Computed values

We ran r²SCAN on an ordered substitutional alloy with As occupying 1/16 of the Ge sites in Ge (space group Fd-3m, cubic) (neutral Ge15As supercell, space group F-43m, (111)[11-2] shear, all other stress components relaxed) and found that its Ge–Ge distance for the most elongated Ge–Ge neighbor pair under 0% shear strain is 2.464 Å, its Ge–Ge distance for the most elongated Ge–Ge neighbor pair under 1.4% shear strain is 2.466 Å, its Ge–Ge distance for the most elongated Ge–Ge neighbor pair under 3.5% shear strain is 2.470 Å, its Ge–Ge distance for the most elongated Ge–Ge neighbor pair under 7% shear strain is 2.478 Å, its Ge–Ge distance for the most elongated Ge–Ge neighbor pair under 10.5% shear strain is 2.485 Å and its Ge–Ge distance for the most elongated Ge–Ge neighbor pair under 14% shear strain is 2.492 Å.